Formula & Case & Method & Remark & Result \\
\hline
pair of neutral Xe and Hf atoms in vacuum & lowest electronic state obtained, classical binary collision, repulsive part of the potential only, energy in the centre-of-mass frame & scalar-relativistic ωB97M-V & not checked against measurements & momentum-transfer cross section (at 100 eV) 6.06 Å²; momentum-transfer cross section (at 300 eV) 3.77 Å²; momentum-transfer cross section (at 1000 eV) 2.11 Å²; momentum-transfer cross section (at 3000 eV) 1.18 Å² \\
an isolated pair of neutral Zn and Xe atoms & lowest electronic state found, classical scattering by the repulsive part of the potential, by centre-of-mass energy & scalar-relativistic MP2 & not checked against measurements & momentum-transfer cross section (at 100 eV) 4.66 Å²; momentum-transfer cross section (at 300 eV) 2.92 Å²; momentum-transfer cross section (at 1000 eV) 1.64 Å²; momentum-transfer cross section (at 3000 eV) 0.857 Å² \\
pair of neutral Cl and Ta atoms in vacuum & lowest electronic state obtained, classical binary collision, repulsive part of the potential only, energy in the centre-of-mass frame & scalar-relativistic r2SCAN & not checked against measurements & momentum-transfer cross section (at 100 eV) 4.12 Å²; momentum-transfer cross section (at 300 eV) 2.55 Å²; momentum-transfer cross section (at 1000 eV) 1.35 Å²; momentum-transfer cross section (at 3000 eV) 0.698 Å² \\
pair of neutral Te and I atoms in vacuum & lowest electronic state obtained, classical binary collision, repulsive part of the potential only, energy in the centre-of-mass frame & scalar-relativistic CCSD(T) & not checked against measurements & momentum-transfer cross section (at 100 eV) 6.14 Å²; momentum-transfer cross section (at 300 eV) 3.87 Å² \\
an isolated pair of neutral Li and Hg atoms & lowest electronic state found, classical scattering by the repulsive part of the potential, by centre-of-mass energy & scalar-relativistic MP2 & not checked against measurements & momentum-transfer cross section (at 100 eV) 2.38 Å²; momentum-transfer cross section (at 300 eV) 1.25 Å²; momentum-transfer cross section (at 1000 eV) 0.555 Å² \\
pair of neutral O and Cr atoms in vacuum & lowest electronic state obtained, classical binary collision, repulsive part of the potential only, energy in the centre-of-mass frame & scalar-relativistic CCSD(T) & not checked against measurements & momentum-transfer cross section (at 100 eV) 1.96 Å²; momentum-transfer cross section (at 300 eV) 1.17 Å²; momentum-transfer cross section (at 1000 eV) 0.579 Å²; momentum-transfer cross section (at 3000 eV) 0.242 Å² \\
pair of neutral Rb and Sb atoms in vacuum & lowest electronic state obtained, classical binary collision, repulsive part of the potential only, energy in the centre-of-mass frame & scalar-relativistic Hartree-Fock & not checked against measurements & momentum-transfer cross section (at 100 eV) 5.59 Å²; momentum-transfer cross section (at 300 eV) 3.37 Å²; momentum-transfer cross section (at 1000 eV) 1.84 Å²; momentum-transfer cross section (at 3000 eV) 0.964 Å² \\
an isolated pair of neutral Co and La atoms & lowest electronic state found, classical scattering by the repulsive part of the potential, by centre-of-mass energy & scalar-relativistic MP2 & not checked against measurements; less sure, as one determinant describes the pair poorly; far from CCSD(T), as second order isn't enough & momentum-transfer cross section (at 100 eV) 3.96 Å²; momentum-transfer cross section (at 300 eV) 2.66 Å²; momentum-transfer cross section (at 1000 eV) 1.54 Å²; momentum-transfer cross section (at 3000 eV) 0.818 Å² \\
an isolated pair of neutral Be and Kr atoms & lowest electronic state found, classical scattering by the repulsive part of the potential, by centre-of-mass energy & scalar-relativistic Hartree-Fock & not checked against measurements & momentum-transfer cross section (at 100 eV) 2.40 Å²; momentum-transfer cross section (at 300 eV) 1.18 Å²; momentum-transfer cross section (at 1000 eV) 0.496 Å²; momentum-transfer cross section (at 3000 eV) 0.187 Å² \\
pair of neutral Ne and Ca atoms in vacuum & lowest electronic state obtained, classical binary collision, repulsive part of the potential only, energy in the centre-of-mass frame & scalar-relativistic PBE0 & not checked against measurements & momentum-transfer cross section (at 100 eV) 2.61 Å²; momentum-transfer cross section (at 300 eV) 1.38 Å²; momentum-transfer cross section (at 1000 eV) 0.651 Å²; momentum-transfer cross section (at 3000 eV) 0.265 Å² \\
pair of neutral He and Tl atoms in vacuum & lowest electronic state obtained, classical binary collision, repulsive part of the potential only, energy in the centre-of-mass frame & scalar-relativistic ωB97M-V & not checked against measurements & momentum-transfer cross section (at 100 eV) 1.93 Å²; momentum-transfer cross section (at 300 eV) 0.984 Å²; momentum-transfer cross section (at 1000 eV) 0.422 Å²; momentum-transfer cross section (at 3000 eV) 0.168 Å² \\
pair of neutral Cl and Nb atoms in vacuum & lowest electronic state obtained, classical binary collision, repulsive part of the potential only, energy in the centre-of-mass frame & scalar-relativistic MP2 & not checked against measurements; less sure, as one determinant describes the pair poorly & momentum-transfer cross section (at 100 eV) 3.97 Å²; momentum-transfer cross section (at 300 eV) 2.42 Å²; momentum-transfer cross section (at 1000 eV) 1.21 Å²; momentum-transfer cross section (at 3000 eV) 0.581 Å² \\
pair of neutral Na and Pt atoms in vacuum & lowest electronic state obtained, classical binary collision, repulsive part of the potential only, energy in the centre-of-mass frame & scalar-relativistic MP2 & not checked against measurements; less sure, as one determinant describes the pair poorly & momentum-transfer cross section (at 300 eV) 2.24 Å²; momentum-transfer cross section (at 1000 eV) 1.15 Å² \\
an isolated pair of neutral Sc and Kr atoms & lowest electronic state found, classical scattering by the repulsive part of the potential, by centre-of-mass energy & scalar-relativistic CCSD(T) & not checked against measurements & momentum-transfer cross section (at 100 eV) 4.38 Å²; momentum-transfer cross section (at 300 eV) 2.53 Å²; momentum-transfer cross section (at 1000 eV) 1.23 Å² \\
pair of neutral S and Ni atoms in vacuum & lowest electronic state obtained, classical binary collision, repulsive part of the potential only, energy in the centre-of-mass frame & scalar-relativistic MP2 & not checked against measurements & momentum-transfer cross section (at 100 eV) 2.82 Å² \\
an isolated pair of neutral N and W atoms & lowest electronic state found, classical scattering by the repulsive part of the potential, by centre-of-mass energy & scalar-relativistic CCSD(T) & not checked against measurements; less sure, as one determinant describes the pair poorly & momentum-transfer cross section (at 300 eV) 1.66 Å²; momentum-transfer cross section (at 1000 eV) 0.855 Å²; momentum-transfer cross section (at 3000 eV) 0.409 Å² \\